First-principles data

compound	space group	system	theory	calculated band gap [eV]
scandium aluminum nitride Sc2AlN3	Cmc2_1, #36	(100)-oriented surface, 16.0 Å film	DFT-LDA	0.87